| crystal | space group | method | result |
|---|---|---|---|
| L12 ScIr$_3$ | - | r2SCAN | calculated density 17.05 g/cm³; average nearest-neighbor distance ⟨d$_{NN}$⟩ 2.777 angstrom; lattice constant a 3.927 angstrom; ⟨d$_{NN}$⟩ (Sc site, 12-fold coordination) 2.777 angstrom |
| tetragonal ordered BaSr$_{3.5}$Ca$_{0.5}$Mg | I4mm, tetragonal | PBEsol | volume 46.7 Å3/atom |